Computed values

| Crystal | Space group | Theory | Wavenumber of the lowest-lying optical phonon at the Brillouin zone centre (negative if imaginary) [cm^-1] |
|---|---|---|---|
| orthorhombic In3AlP2As2 | Amm2, no. 38 | PET-OMAD-S (machine-learned potential) | 43.16 |